Rb2HgSnTe4 (I-42m) | r²SCAN | G 10 GPa | Young's modulus of elasticity 24 GPa
ScGaO3 (10-10) surface (P6_3cm) | r²SCAN | γ_surf 1.4 J m-2